gaseous GeF3(OH), name: trifluoro(hydroxy)germane | ωB97M-V without VV10//ωB97X-D3(BJ) | dipole moment 2.22 D
[1-10]-tilt symmetric (114) grain boundary in MoSi2 (C11b structure) | LAK + Landauer transport (remark: the same calculation in r2SCAN missed its lab check on pure metals' clean boundaries; sensitive to the cell, as the crystal has few channels) | area-specific resistance 7.93 fΩ m² | ⟨R⟩, average electron reflection probability 48.8 % | G/A (Landauer) 0.06154 ×10¹⁵ S/m²
amorphous InGaZnO4 of low density (5.53 g/cm³), O atom (bonded to 1 Ga and 3 Zn; 2.75 Å from the defect) at an O vacancy holding two H (charge +2; as one H on metal and a hydroxyl; the missing O was bonded to 2 In and 1 Zn; nearest metals In at 2.1 Å, In at 2.1 Å, Zn at 2.6 Å, Zn at 3.6 Å and Zn at 3.6 Å) | DFT (r2SCAN) (remark: such values missed their lab check; a learned potential made the glass) | ¹⁷O QCC (C_Q) 2.81 MHz | η (EFG) 0.83
missing Si atom close to the SiO2/Si(110) heterointerface, d = 4.7 Å into Si from interface 1, 4 bonded Si neighbours | DFT (r2SCAN) (remark: one site in one model; the same calculation in HSE06 missed its lab check) | E(0/-1) − E_V, with E_V of Si 0.48 eV
Mo((CH3)3CN)Cl2(ads) → MoCl2(ads) + (CH3)3CN(ads) on Mo(110) | harmonic transition-state theory on optB88-vdW//rev-vdW-DF2 (remark: the same calculation in rev-vdW-DF2 missed its lab check on barriers) | log10 of the site-normalized backward rate constant in s⁻¹ at unit coverages, 300 °C -0.1
the gas-phase reaction Bi(SMe)3 → Bi(SMe)2 + SMe | ωB97M(2)//PBE0-D3(BJ) (remark: not checked against measurements) | enthalpy of bond dissociation at 298 K 213.4 kJ mol⁻¹
alpha-calcium difluoride, calcium vacancy defect, ground-state structure at each charge state q | hybrid DFT (HSE06) (remark: not checked against measurements) | relaxation volume for q = -1, E_F at the VBM 11.7 Å3 | charge-state -1 relaxation volume, Fermi level pinned to the conduction band edge -0.5 Å3
gas-phase dissociative electron attachment e⁻ + MoEt → Mo + C2H5⁻ | ωB97M-V//ωB97X-D3(BJ) (remark: not checked against measurements) | thermochemical onset at 0 K 2.07 eV
a-In-Ga-Zn-O (In:Ga:Zn = 5:1:3) containing an O_i defect, at a site where it rests at charge 0 as a peroxide ion, with O bonded to Ga at 2.03 Å, Zn at 2.14 Å, In at 2.37 Å, and O bonded to Zn at 2.13 Å, Zn at 2.21 Å, In at 2.31 Å, Fermi level at the conduction band minimum, against ½O2 | hybrid DFT (HSE06) (remark: a learned potential made the glass; not checked against measurements, and a related check on crystals missed; one site in one model) | formation energy at charge 0 0.65 eV | formation energy at charge -2 -0.62 eV
bulk ZrF4 [C2/c], etch reaction ZrF4(s) + CH3OH(g) → ZrF3(OCH3)(g) + HF(g) | rev-vdW-DF2//r2SCAN+rVV10 (remark: only r2SCAN+rVV10 has a lab check's verdict) | overall reaction energy per atom removed 2.23 eV
slab of AlN(0001) passivated with NH2 on ¾ of its uppermost Al atoms and NH3 on the remaining ¼, after one-for-one replacement of NH2 by F to a coverage of 3.0 F/nm², 1.00 nm² surface cell | HSE06//r2SCAN+rVV10 (remark: the polar slab has an unscreened field) | E_VBM − E_vac for the upper half of the slab -6.05 eV | vacuum-referenced CBM projected on the upper half of the slab -1.03 eV
amorphous InGaZnO_x (In/Ga/Zn molar ratio 4/2/3), O atom (bonded to 2 In and 1 Zn; 2.98 Å from the defect) at an O vacancy holding one H (charge +1; as H on metal; the missing O was bonded to 3 In; nearest metals In at 2.1 Å, In at 2.2 Å, In at 2.4 Å, In at 3.1 Å and In at 3.2 Å) | DFT (r2SCAN) (remark: not checked against measurements; a learned potential made the glass; without the cell's charged background, about 0.2 eV higher per unit of positive charge; with the core hole its sign may differ) | initial-state oxygen 1s core-electron binding energy minus its mean value in the film without defects -0.04 eV | O 1s binding energy shift without final-state effects, relative to the same atom in the absence of the defect 0.29 eV